Calculated properties

When Er substituting for W in scheelite-type BaWO4 (I41/a) (1 in 4) is calculated with TASK, the net spin magnetisation per cell is 6 μB and the largest local spin magnetic moment μ_spin is 3.063 μB.
When the V_Ba⁰ defect in Ba3AlN3 (P6_3/m, hexagonal) (periodic cell with 42 atoms) is calculated with PBEsol+SOC (remark: doubtful: the moment doesn't fit the electron count, so bands are partly filled on this k-mesh), the net spin magnetisation per cell is 1.47 μB, the largest local spin magnetic moment μ_spin is 0.364 μB and the maximum on-site orbital magnetic moment (absolute value) is 0.005 μB.
We ran r2SCAN meta-GGA on the Ag_Si defect in lonsdaleite silicon (1 out of 48) (remark: doubtful: the moment doesn't fit the electron count, so bands are partly filled on this k-mesh) and found that its net spin magnetisation per cell is 1.498 μB and its largest local spin magnetic moment μ_spin is 0.120 μB.
We ran DFT-LDA on the As_S defect (site 1 of 5) in HgZn6S5Se2 (Cm, monoclinic) (1 out of 15) (remark: doubtful) and found that its net spin magnetisation per cell is 0.000 μB and its largest local spin magnetic moment μ_spin is 0.000 μB.